Computed values

According to rev-vdW-DF2, the reaction CH3CH(CH3)OH* → CH3CH(CH3)O* + H* on Ir(111) precovered with 2.9 PF3 per nm² (1.03 nm² cell) has a d$_{TS}$(O-H), breaking bond of 1.49 Å, an imaginary frequency of the transition state (magnitude, rigid slab) of 831 cm⁻¹, a net Bader charge on the adsorbate in the activated complex of -0.15 e and a ZPVE correction to the forward barrier height of -0.21 eV.
At the rev-vdW-DF2 level, the decomposition of HCOOH* to HCOO* + H* over Ru(0001) in the presence of coadsorbed cyclopentadienyl (Cp) at 1.3 nm⁻² (1.59 nm² of surface per periodic cell) shows a d$_{TS}$(O-H), breaking bond of 1.36 Å, an imaginary frequency of the transition state (magnitude, rigid slab) of 1007 cm⁻¹, a net Bader charge on the adsorbate in the activated complex of -0.42 e and a ZPVE correction to the forward barrier height of -0.18 eV.